First-principles data

formula, system, functional, remark, result
ClF adsorbed on hydroxylated α-cristobalite SiO2(101) with 4.9 single Si–OH groups per nm², "intact molecule, surface coverage 0.61 nm^-2", HSE06-D3//r2SCAN+rVV10, the same calculation in r2SCAN+rVV10 missed its lab check, Ead (negative values indicate attraction to the surface) -0.44 eV
oxygen vacancy (V_O) close to the interface between amorphous SiO2 and amorphous InGaZnO4 (model 2), "5.4 Å into the amorphous SiO2 from interface 1, total charge 0, reaction: Si-Si + H2O → Si-OH + H-Si", DFT (r2SCAN), one path at one site in one model; may include a change elsewhere in the stack; not checked against measurements, "EIS − E(site⁰) − E(H2O, gas) -0.57 eV; energy of the transition state with respect to the neutral site plus free H2O 1.85 eV; energy of the final state with respect to the neutral site plus free H2O -0.62 eV"
TS1 for Si–O bond cleavage in Si(OH)3-OSiH3 (SiO2 cluster model) by aqueous HF2⁻, "1 further explicit water, etchant at 1 mol/L, associative path; at this point: Si-F forms", ωB97M-V/SMD//B3LYP-D4, -, Wiberg bond index (WBI) for the Si-O bond to the departing group 0.63; charge of the central Si in Knizia's intrinsic atomic orbital scheme 1.91 e; IAO partial charge of the leaving oxygen atom -1.04 e; Wiberg index for the partially formed Si-F bond 0.25
O in place of one Mo atom 2.4 Å below the Si-terminated hexagonal MoSi2(10-11) surface, O relaxes off the site, BEEF-vdW on rescaled rev-vdW-DF2 geometries, "the same calculation in rev-vdW-DF2 missed its lab check on pure metals; metastable, as the impurity lies over 1 eV lower away from the site", "E_sub (O from H2O(g) − H2(g), Mo to Mo(s)) 2.81 eV; solute segregation energy (zero at the corresponding site 4.6 Å deep, negative where this site is more stable) -0.64 eV"